DFT results

[SevenNet-0 (machine-learned potential)] Li2NbVS4 in P-6m2, #187 (remark: without LO-TO splitting): highest optical phonon frequency at Γ = 389 cm-1
[optB88-vdW] YSn3 in I4/mmm, #139: D(E) averaged from about 0.4 eV below to about 0.4 eV above E_F = 0.466 states/eV per atom
[DFT-PBEsol] Ti2Nb5 in C2/m, on the lattice of Ti2Mo5: D(E) averaged from about 0.2 eV below to about 0.2 eV above E_F = 1.512 states/eV per atom
[DFT-PBEsol] Cu12Ga3Ge in Fmm2, -0.5% biaxial strain in the (100) plane: D(E) averaged from about 0.4 eV below to about 0.4 eV above E_F = 0.298 states/eV per atom, strain energy per atom = 0.660 meV per atom, average in-plane stress (σ_xx + σ_yy)/2 (tensile > 0) = -1.441 GPa
[MACE-MPA-0 (machine-learned potential)] zircon gadolinium vanadate, [110] axis strained uniaxially by +1.5%: strain energy per atom = 0.507 meV per atom, σ_uniaxial (tensile > 0) = 0.766 GPa
[DFT (LDA)] TiAsS4 in P2/m, #10: D(E) averaged from about 0.2 eV below to about 0.2 eV above E_F = 0.450 states/eV per atom
[DFT-PBEsol] CoNiAgSb4 in C2/m: D(E) averaged from about 0.4 eV below to about 0.4 eV above E_F = 0.536 states/eV per atom
[EAM (force field)] Fe3Co3Pt2 in Fmmm, #69: lowest zone-center optical phonon frequency (negative if imaginary) = 68.20 cm-1
[DFT (r2SCAN)] TaIr2Al5 in I4/mmm, on the lattice of TaCo2Al5: calculated electronic band gap = 0.00 eV
[DFT-PBEsol] MnPt7 in Cmmm, +0.75% biaxial strain in the (001) plane: net magnetic moment μ = 0.54 μ_B/atom
[rev-vdW-DF2] HfZrSn2S4Se4 in C2/m, #12 (remark: doubtful: the gap is so narrow that the bands may be crossed or inverted): calculated electronic band gap = 0.06 eV
[HSE06+D3] C7H7NO2S4 in P21/c, #14, under 3 GPa pressure (remark: doubtful): effective mass of electrons = 2.61 mₑ